Simulation summary

crystal	space group	system	functional	remark	result
the reaction COOH* → CO* + OH* on Al/Sc-terminated Al3Sc(111)	-	-	rev-vdW-DF2	this method missed its lab check	activation energy from the adsorbed reactant 0.52 eV
single Cu adatom on the Cu_0.75Pd_0.25 surface alloy on Cu(100) (alloyed in the top layer only)	-	-	r2SCAN+rVV10	this method missed its lab check on metal adatoms; the added element's arrangement is assumed	E_ads (vs. isolated atom, negative = bound) -3.413 eV
gas-phase bond fission of CBrI₃ yielding CI₃ + Br	-	-	B2GP-PLYP-D3(BJ)//ωB97X-D3(BJ)	not checked against measurements	0 K bond dissociation energy 2.20 eV
PtAl	No. 198	freestanding [110]-oriented nanowire, 0.8 nm in diameter,, 24 atoms per repeat, as Al12Pt12	r²SCAN	-	N_broken/N_bulk for bonds no longer than 3.12 Å in the ideal cut 33 %; share of atoms with fewer nearest neighbours than in the bulk (ideal cut) 88 %